clean InAs(001)-β2(2×4), reaction As4(g) → As4* (adsorption of a growth species), 2.96 nm² cell
functional: RPBE//r2SCAN+rVV10
remark: not checked against measurements
E_ad (< 0 for a bound adsorbate): 0.12 eV